{"compound": "Pb₃SnSe₄(010) surface", "space_group": "C2/m", "system": "8.6 Å thin film", "method": "DFT-PBEsol", "E_surf [J m-2]": 0.34}
{"compound": "La6P3As2Bi", "space_group": "P-1", "system": "neutral As interstitial, 36-atom cell", "method": "r2SCAN+D3(BJ)", "calculated ε(lowest unoccupied) − ε(highest occupied) [eV]": 0.000}
{"compound": "α-NiMoO4", "space_group": "C2/m", "system": "H substituting for O (site 5 of 5), 1 in 16", "method": "DFT-r2SCAN", "total spin magnetic moment of the cell [μB]": 7, "maximum local spin moment [μB]": 1.652}
{"compound": "CaNi₂P₂O₈", "space_group": "R3̄", "system": "Ba_Ca center, 1/4 substitution", "method": "DFT-PBEsol", "calculated largest Eg near the Fermi energy [eV]": 1.518, "calculated ε(lowest unoccupied) − ε(highest occupied) [eV]": 1.518}
{"compound": "Ba₂BiNbO₆", "space_group": "R3", "system": "Va_Ba⁰ center (site 1 of 2), periodic cell with 30 atoms", "method": "DFT-PBEsol", "avg. 1NN radial relaxation around the defect (+ outward, − inward) [Å]": 0.319, "largest atomic shift in the host crystal [Å]": 0.461}
{"compound": "V₂GaC(112̄0) surface", "space_group": "P6₃/mmc", "system": "7.3 Å thin film", "method": "r2SCAN+SOC", "remark": "doubtful: it includes the strain energy of another functional's geometry", "E_surf [J m-2]": 2.78}
{"compound": "double perovskite cesium sodium yttrium chloride", "system": "Va_Cs⁰ center, periodic cell with 30 atoms", "method": "HISS", "remark": "doubtful", "total spin magnetic moment of the cell [μB]": 1}
{"compound": "Pb₇S₄Se₃", "space_group": "C2/m", "system": "As_Se center (site 2 of 2), 1/9 substitution", "method": "DFT-r2SCAN", "ΔE_sub [eV]": 1.86}